First-principles data

## Ir4As4Se3S (R3, rhombohedral)
PET-OMAD-S (machine-learned potential) results
ΔE_f: -0.55 eV atom⁻¹